Simulation summary

Formula; System; Functional; Transition-state Bader charge of the reacting Cl atom [e]
Mo(110) with 0.9 Cl per nm² on its terrace; etch step *Mo + *Cl → MoCl(g) (the Mo is an adatom, and takes Cl from the terrace), 1.12 nm² cell; r2SCAN+rVV10; -0.66